First-principles data

diamond cubic Si in Fd-3m, No. 227, C_Si-Cr_i pair, charge 0, spin 2, about Cs symmetry, nucleus: Si with 4 Si at 2.36 Å, 3.3 Å from the atom with the most spin by DD-PBE0 on HSE06 geometries (remark: the isotropic part lacks core polarization) → ²⁹Si a_iso -8.33 MHz, A_dip(²⁹Si) (A∥ = A_iso + 2A_dip) 0.34 MHz
beta-Si3N4, Mn_Si, charge -2, spin 5/2, about Cs symmetry, nucleus: Si with 4 N at 1.65 to 1.76 Å, 3.13 Å from the atom with the most spin, mean of 2 alike by r2SCAN on HSE06 geometries (remark: the isotropic part lacks core polarization) → ²⁹Si a_iso -4.29 MHz, A_dip(²⁹Si) (A∥ = A_iso + 2A_dip) -0.47 MHz
4H-SiC, C_i-O_i pair, 4H polytype, charge -1, spin 1/2, about Cs symmetry, nucleus: Si with 4 C at 1.83 to 1.89 Å, 2.61 Å from the atom with the most spin, mean of 2 alike by HSE06 (remark: the isotropic part lacks core polarization) → ²⁹Si a_iso -103 MHz, A_dip(²⁹Si) (A∥ = A_iso + 2A_dip) -7.61 MHz
α-quartz SiO2, V_O-V_O pair, charge +1, spin 1/2, about C1 symmetry, nucleus: Si with 4 O at 1.58 to 1.81 Å, part of the defect, 4.85 Å from the atom with the most spin by PBEsol on HSE06 geometries (remark: this charge is never the stable one; the isotropic part lacks core polarization) → ²⁹Si a_iso 0.13 MHz, A_dip(²⁹Si) (A∥ = A_iso + 2A_dip) -0.16 MHz